Calculated properties

1. Cs4Au (space group Cmmm): r2SCAN+rVV10 (remark: the magnetic order is undecided) magnetic moment 0.13 μB per atom
2. Ge2Te3 (space group P-3): r2SCAN meta-GGA magnetic moment 0.00 μB per atom
3. Pt7InGe2 (space group I4/mmm): r2SCAN meta-GGA magnetic moment 0.00 μB per atom
4. ordered Mg0.25Zn0.75Te (space group I-42m): HSEsol magnetic moment 0.00 μB per atom
5. FeNi5Al2 (space group P4/mmm): r2SCAN meta-GGA magnetic moment 0.51 μB per atom
6. In2VO5 (space group Pnma): r2SCAN meta-GGA (remark: the magnetic order is undecided) magnetic moment 0.12 μB per atom
7. La3Ni4Si4 (space group Immm): GGA-PBEsol magnetic moment 0.00 μB per atom
8. Y2Ge3O9 (space group P63/m): r2SCAN meta-GGA magnetic moment 0.00 μB per atom
9. Li6Pt2N3 (space group Amm2): r2SCAN meta-GGA magnetic moment 0.00 μB per atom
10. La8V7MoO32 (space group P1): HSE06 hybrid DFT (remark: the magnetic order is undecided) magnetic moment 0.02 μB per atom
11. Cu15VMo8O32 (space group P1): r2SCAN meta-GGA (remark: the magnetic order is undecided) magnetic moment 0.04 μB per atom
12. Mg5In3 (space group Fmmm): r2SCAN+rVV10 magnetic moment 0.00 μB per atom